r2SCAN+rVV10 predicts that the removal of one surface atom as RuCl4(g) on Cl-covered Ru(10-10) at a coverage of 6.5 Cl atoms/nm², starting from the clean surface (0.92 nm² cell) (remark: not checked against measurements; an upper bound; its electronic state is in doubt; r2SCAN+rVV10's magnetism here may be an artefact) has a ΔE_removal at the most favorable site found, with any ligands drawn from the surface of 9.63 eV.